Computed values

LiRaPo2 (space group P4/nmm) by r²SCAN+rVV10 -> imaginary part of the interband dielectric function at 0.5 eV 1.1, imaginary part of the interband dielectric function at 0.75 eV 0.34, imaginary part of the interband dielectric function at 1 eV 0.30, imaginary part of the interband dielectric function at 1.25 eV 0.48, imaginary part of the interband dielectric function at 1.5 eV 0.52, imaginary part of the interband dielectric function at 2 eV 0.62
Sc-Hf compound Sc$_7$Hf$_2$ (space group P-31m) by r²SCAN -> elastic constant C$_{11}$ 109 GPa, elastic constant C$_{12}$ 50.0 GPa, elastic constant C$_{13}$ 28.4 GPa, elastic constant C$_{33}$ 122 GPa, elastic constant C$_{44}$ 14.0 GPa, elastic constant C$_{15}$ 6.0 GPa
Ba-Rh-Pt-Ga compound Ba$_2$RhPt$_3$Ga$_4$ (space group P-4m2) by r²SCAN -> imaginary part of the interband dielectric function at 0.5 eV 80, imaginary part of the interband dielectric function at 0.75 eV 61, imaginary part of the interband dielectric function at 1 eV 44, imaginary part of the interband dielectric function at 1.25 eV 32, imaginary part of the interband dielectric function at 1.5 eV 22, imaginary part of the interband dielectric function at 2 eV 14
Hf(H2PO4)(PO4)·2H2O (space group P21) by r²SCAN+rVV10 shifted to the HSE06 gap -> long-wavelength index of refraction 1.56, high-frequency dielectric constant 2.43, n(589 nm) 1.57, long-wavelength birefringence 0.022, refractive-index anisotropy at 589 nm 0.023, ν$_d$ 67